Computed values

Q: What does HSE06 give for CuBO2 (I-42d)?
A: The calculated band gap is 2.90 eV.

Q: What does r²SCAN give for Si2PNCl2 (P3)?
A: The shear modulus is 6 GPa and the Young's modulus is 14 GPa.

Task: estimate the r²SCAN result for Ba3SrTh4O12 (R3c).
Answer: density 7.41 g/cm³, energy above competing phases 41 meV/atom and cohesive energy 6.90 eV/atom

Task: estimate the r2SCAN+U result for Fe2O3 (Cmc2_1).
Answer: density 3.33 g/cm³ and energy above competing phases 145 meV/atom
Experiment gives Fe2O3 (hematite, R-3c) a density of 5.12 g/cm³.